Re2TcO8Cl2 (P-1)
functional: r²SCAN+rVV10
largest atomic moment: 1.57 μB
magnetisation: 0.00 T
lead of parallel spins over the best other order: -17.7 meV per magnetic atom

RbMnAs (P4/nmm)
functional: HSE06 hybrid DFT
computed least direct gap: 1.55 eV
density: 4.30 g/cm³

Li3CaSiN3 (C2/m)
functional: r2SCAN meta-GGA
formation energy: -1.06 eV per atom

B2SO6 (Fdd2)
functional: PBE0
volume: 10.0 Å³ per atom

KSiO(BO3) (P321)
functional: r2SCAN meta-GGA
formation energy: -2.63 eV per atom

Hf3Ni3Sb4 (I-43d)
functional: r2SCAN meta-GGA
volume: 18.5 Å³ per atom

ZnBe2Cl6 (I-42d)
functional: DFT (PBE)
magnetic moment: 0.00 μB per atom

Li2ScTa2N5 (C2/m)
functional: r2SCAN meta-GGA
formation energy: -1.43 eV per atom

Mn4SnTe2 (I4/mmm)
functional: r²SCAN+rVV10
largest atomic moment: 4.20 μB
magnetisation: 0.00 T
lead of parallel spins over the best other order: -288 meV per magnetic atom

Fe8C (I4/mmm)
functional: r2SCAN meta-GGA
density: 7.58 g/cm³
energy above competing phases: 54 meV/atom
cohesive energy: 4.94 eV/atom
states at Fermi level: 0.46 per eV per atom

nickel trialuminide (Fm-3m)
functional: r2SCAN meta-GGA
computed band gap: 0.00 eV
expt.: NiAl3 (Pnma): band gap 0 eV (metallic, no gap)

Li5BiI4 (C2/m)
functional: r²SCAN+D4
magnetic moment: 0.00 μB per atom

RbKTe3 (Pmmn)
functional: r2SCAN meta-GGA
volume: 38.7 Å³ per atom

CaWN2 (P6_3/mmc)
functional: r2SCAN meta-GGA
formation energy: -1.08 eV per atom

VBrF (R-3m)
functional: r²SCAN+rVV10
largest atomic moment: 2.32 μB
magnetisation: 0.00 T
lead of parallel spins over the best other order: -28 meV per magnetic atom

YMn3CoB (P6/mmm), double counting: fixed, kelvin: 600
functional: PBEsol+DMFT at 600 K with a fixed double counting
magnetic ions' share of the states at the poorer edge of the gap by DMFT, taken as 0 if there is no gap or a wide band sets it: 0.0 %

Li3AuSe2 (P4_2/mcm)
functional: r2SCAN meta-GGA
magnetic moment: 0.00 μB per atom

ScCl3 (R-3), no spin
functional: r²SCAN+rVV10
density: 2.46 g/cm³
cohesive energy: 4.55 eV/atom
expt.: ScCl3 (R-3): density 2.4 g/cm³ (298 K), cohesive energy 4.45 eV per atom (heats of formation)

KCu2ZnH5 (I4/mcm)
functional: r2SCAN meta-GGA
density: 3.84 g/cm³
energy above competing phases: 268 meV/atom
cohesive energy: 2.30 eV/atom

Gd2Ir3BeSi4 (P-4m2)
functional: r2SCAN meta-GGA
volume: 16.2 Å³ per atom

KTlTe (P63/mmc)
functional: HSE06 hybrid DFT
computed band gap: 1.67 eV

RbMnO2 (C2/m)
functional: r²SCAN+U+rVV10
formation energy: -1.85 eV per atom

Ba2N2(CN2) (C2/m)
functional: r2SCAN meta-GGA
volume: 19.5 Å³ per atom

KGeON (Pca21)
functional: HSEsol
formation energy: -1.13 eV per atom

full-Heusler Fe2HfSi
functional: r2SCAN meta-GGA
magnetic moment: 0.00 μB per atom

Nb2Co4InGa (R-3m)
functional: r2SCAN meta-GGA
largest atomic moment: 1.20 μB
magnetisation: 0.42 T
size of the spin polarisation at Fermi level: 99 %
lead of parallel spins over the best other order: 102 meV per magnetic atom

Mo2Te3Se (R3m), compare: mixture
functional: PBEsol against the same mixture
energy in PBEsol above the mixture of its competing phases: 11 meV per atom

SrTe2 (P4/nmm)
functional: the learned potential PET-MAD, at its own relaxed structure and not DFT's
volume in a learned potential, at its own relaxed structure: 34.14 Å³ per atom
formation energy in a learned potential, at its own relaxed structures: -1.242 eV per atom
energy above rivals in a learned potential, at its own relaxed structures: 143 meV per atom

lanthanum titanium trioxide (R-3c), double counting: following, kelvin: 600
functional: PBEsol+DMFT at 600 K, paramagnetic
paramagnet's gap by DMFT: 0.0 eV
mass enhancement by DMFT: 2.7
electronic heat capacity coefficient γ by DMFT, per formula unit: 19.5 mJ/(mol K²)
paramagnet's largest lasting local moment along one axis by DMFT: 0.6 μB
largest instantaneous local moment along one axis by DMFT: 1.34 μB
expt.: LaTiO3 (perovskite): band gap 0.2 eV (Mott insulator)

Zr2PdAu3Zn2 (P-4m2)
functional: DFT (PBE)
volume: 17.8 Å³ per atom

W3Te2Se4 (Cmcm)
functional: HSE06 hybrid DFT
computed band gap: 1.21 eV

CsTaTe3 (C222_1)
functional: r2SCAN meta-GGA
magnetic moment: 0.00 μB per atom